{"formula": "amorphous SiO2 with 4.1 OH/nm²", "case": "bis(ethylcyclopentadienyl)ruthenium adsorbed on a full inhibitor layer of 2,2,6,6-tetramethyl-3,5-heptanedione (enol) (bound by Hthd + OH* → C11H19O2* + H2O; 1.4 per nm²), less one molecule per cell,, lateral cell area: 1.45 nm²", "xc": "transition-state theory on ωB97M-V//r2SCAN+rVV10", "remark": "not checked against measurements; one patch of a glass that a learned potential made; the slab has a lower form; with estimated vibrations", "Arrhenius activation energy of molecular desorption at 250 °C [eV]": 0.99, "base-10 logarithm of the rate constant for desorption of the intact molecule in s⁻¹ at 150 °C": 6.4, "base-10 logarithm of the rate constant for desorption of the intact molecule in s⁻¹ at 250 °C": 8.7, "base-10 logarithm of the rate constant for desorption of the intact molecule in s⁻¹ at 350 °C": 10.2}